We ran r2SCAN with semicore states on a Ga atom (bonded to 4 O at 1.78 to 1.93 Å) in amorphous InGaZnO₄ with a low mass density of 5.24 g cm⁻³ (defect-free, melt-quenched sample 8) (remark: such values missed their lab check; a learned potential made the glass) and found that its ⁷¹Ga C_Q is -34.1 MHz.